Computed values

compound  space group  functional  result  measured
cubic strontium stannate  -  HSE06@PBE  calculated band gap E_g 3.20 eV  SrSnO3 (Pnma): band gap = 4.0 eV (approximate value)
PbAl2SiO6  P-3m1  PBE+D3(BJ)  cell volume per atom 11.5 Å^3/atom  -